First-principles data

InTeS (Cmcm); PET-OMAD-S (machine-learned potential); formation energy: -0.36 eV per atom
ordered Sn0.5Ge1.5O3 (R3); r²SCAN+rVV10 (remark: without LO-TO splitting); highest zone-center phonon frequency: 673 cm⁻¹
VRh (Cmmm); HISS; density of states within about 0.2 eV of the Fermi level: 0.172 states/eV per atom; mean Fermi velocity: 4.053 10⁵ m/s
Hf2RhZn (P4/mmm); HSE06 (remark: doubtful: it includes the strain energy of another functional's geometry); formation energy: -0.57 eV per atom
AlInSi2O7 (C2); r²SCAN+rVV10; formation energy: -2.86 eV per atom
CdHgZn3Se5 (R3m), on the lattice of CdHgZn3S5; HSE06; calculated smallest direct gap: 1.596 eV
BaZn2AlGe (Imm2); HSE06; density of states within about 0.2 eV of the Fermi level: 0.223 states/eV per atom
GaAl2Sb3 (Imm2); M11; calculated smallest direct gap: 5.245 eV
Sn2Ge5C (Cmm2), +1.6% biaxial strain in the (100) plane, other dimensions held; rSCAN; density of states within about 0.2 eV of the Fermi level: 0.117 states/eV per atom
Na2YScSe2S2 (P2/m); optPBE-vdW; volume: 23.2 Å³ per atom
NbSnS2Se2 (P-6m2), at 0.5 GPa; rVV10; lowest optical phonon at the zone centre (negative if imaginary): 22.49 cm⁻¹
ZrWCoSi2 (I-4m2), +3% biaxial strain in the (110) plane, other dimensions held; HSE06; density of states within about 0.2 eV of the Fermi level: 0.292 states/eV per atom; spin polarisation near the Fermi level: -13.71 %; largest spin moment on one atom: 2.114 μB; energy relative to the unstrained cell: 35.89 meV/atom; mean in-plane stress, positive in tension: 11.87 GPa